HSE06 predicts that Al3In2P2Sb3 (Imm2) (remark: doubtful: it includes the strain energy of another functional's geometry) has an enthalpy of mixing ΔH_mix from the Imm2 end members In5P2Sb3 and Al5P2Sb3 of -8.180 meV atom⁻¹.